formula	case	theory	remark	result
bare Ru(0001) surface	reaction Hf(NEtMe)4 → Hf(NEtMe)3* + NEtMe* (Hf(NEtMe)4 = tetrakis(ethylmethylamido)hafnium) at a full inhibitor layer of bis(dimethylamino)dimethylsilane (bound by SiMe2(NMe2)2 → SiC6H17N2* + ½ H2; 1.9 per nm²), 1.57 nm² supercell	r2SCAN+rVV10	an unconfirmed saddle; the inhibitors move aside, over an unknown barrier	Bader charge of the reacting Ru atom at the transition state 0.12 e; Bader charge of the reacting Hf atom at the transition state 2.34 e; Bader charge of the reacting N atom at the transition state -1.10 e
bare Pt(111) surface	reaction Ru(tmm)(CO)3 → Ru(tmm)(CO)2* + CO* (Ru(tmm)(CO)3 = tricarbonyl(trimethylenemethane)ruthenium) at a full inhibitor layer of aniline (bound by aniline → aniline*; 1.8 per nm²), less one molecule per cell,, 1.67 nm² supercell	r2SCAN+rVV10	-	Bader charge of the reacting Ru atom at the transition state 0.69 e; Bader charge of the reacting C atom at the transition state 1.01 e
bare Cu(111)	reaction Ru(tmm)(CO)3 → Ru(tmm)(CO)2* + CO* (Ru(tmm)(CO)3 = tricarbonyl(trimethylenemethane)ruthenium) at a full inhibitor layer of 1-octanethiol (bound by OctSH → C8H17S* + ½ H2; 6.1 per nm²), less one molecule per cell,, 1.48 nm² cell	r2SCAN+rVV10	an unconfirmed saddle; the inhibitors move aside, over an unknown barrier	Bader charge of the reacting Ru atom at the transition state 0.68 e; Bader charge of the reacting C atom at the transition state 0.75 e